## ScCu3 in Fm-3m, on the lattice of ScZn3
HSE06 hybrid DFT results
electronic density of states near the Fermi level (within about 0.2 eV): 0.571 states/eV per atom
mean Fermi velocity ⟨vF⟩: 6.142 10⁵ m/s

## Hf2CdC in R3m
PET-OMAD-S (machine-learned potential) results
isotropic shear modulus μ (Hill approximation): 54.85 GPa
isotropic Young's modulus in the Voigt–Reuss–Hill (VRH) scheme: 141.2 GPa
stiffness matrix element C11: 220.2 GPa
stiffness matrix element C12: 82.25 GPa
stiffness matrix element C13: 57.63 GPa
stiffness matrix element C33: 170.9 GPa

## GeSiO4 in I41md, -1% uniaxial strain along [110]
r2SCAN meta-GGA results
remark: without LO-TO splitting
highest-frequency Γ mode without LO–TO splitting: 919 cm-1

## AgCaCoH6 in F-43m
PET-OMat-S+D3(BJ) (machine-learned potential) results
isotropic shear modulus μ (Hill approximation): 31.48 GPa
isotropic Young's modulus in the Voigt–Reuss–Hill (VRH) scheme: 81.27 GPa
stiffness matrix element C11: 102.3 GPa
stiffness matrix element C12: 46.01 GPa
stiffness matrix element C44: 33.89 GPa
isotropic Poisson ratio (VRH): 0.291